First-principles data

NbWMo2Se8 in P-6m2 by LDA => DOS near E_F (about ±0.4 eV) 0.233 states/eV per atom